DFT results

| formula | symmetry | theory | calculated band gap [eV] |
|---|---|---|---|
| C4H10N4S2 | P2_1/c | OFR2 | 3.46 |